{"compound": "Ca2PF (100) surface", "space_group": "Pmmn, #59", "system": "9.6 Å film", "method": "PBEsol", "WF [eV]": 3.24}
{"compound": "Ir5MoTi4 (110) surface", "space_group": "P4/mmm, #123", "system": "8.1 Å film", "method": "N12", "WF [eV]": 4.00}
{"compound": "Ti5In", "space_group": "P-62m", "system": "(10-10) surface, 4.4 Å film", "method": "PBEsol", "WF [eV]": 3.57}
{"compound": "Cu8Se (100) surface", "space_group": "I4/mmm, #139", "system": "3.9 Å film", "method": "HSE06", "remark": "doubtful: the cells may differ in a second way, such as a distortion that only some of them made, so their differences needn't come from the stated change", "WF [eV]": 3.81}
{"compound": "Cu5Pd4 (110) surface", "space_group": "I4/mmm, #139", "system": "22.6 Å film", "method": "vdW-DF2", "WF [eV]": 4.90}
{"compound": "V2Ti2C3N (11-20) surface", "space_group": "R-3m, #166", "system": "7.4 Å film", "method": "HSE06", "WF [eV]": 3.91}
{"compound": "Zn2RuY (100) surface", "space_group": "I4/mmm, #139", "system": "6.0 Å film", "method": "r²SCAN", "WF [eV]": 4.17}
{"compound": "Sn6InRh4 (001) surface", "space_group": "I-42m, #121", "system": "14.5 Å film", "method": "HISS", "WF [eV]": 4.80}
{"compound": "ZnNi2La2 (100) surface", "space_group": "Immm, #71", "system": "4.3 Å film", "method": "HSE06", "WF [eV]": 2.77}
{"compound": "AlAu2Pd3 (010) surface", "space_group": "Cmmm, #65", "system": "6.2 Å film", "method": "r²SCAN", "remark": "doubtful", "WF [eV]": 5.04}
{"compound": "NiCo3 (11-20) surface", "space_group": "R-3m, #166", "system": "4.9 Å film", "method": "r2SCAN+rVV10", "WF [eV]": 4.52}
{"compound": "BiSrBaF2 (100) surface", "space_group": "I4mm, #107", "system": "8.2 Å film", "method": "HSE12s", "WF [eV]": 2.77}
{"compound": "Sn2Ta (0001) surface", "space_group": "P6422, #181", "system": "9.8 Å film", "method": "r²SCAN", "WF [eV]": 4.30}
{"compound": "AlNiPt2Co2", "system": "(110) slab, about 8 Å thick", "method": "HSE06", "remark": "doubtful", "WF [eV]": 4.73}
{"compound": "Ta4In", "space_group": "I4/m", "system": "(001) surface, 6.9 Å film", "method": "PBEsol", "WF [eV]": 3.81}
{"compound": "Sn7Ti10 (10-11) surface", "space_group": "P-31m, #162", "system": "8.7 Å film", "method": "LDA", "WF [eV]": 3.99}